formula & symmetry & theory & volume [Å³/atom] \\
\hline
tetragonal Ir$_{2}$Ti$_{2}$Eu & I4/mmm & DFT (r2SCAN) & 19.7 \\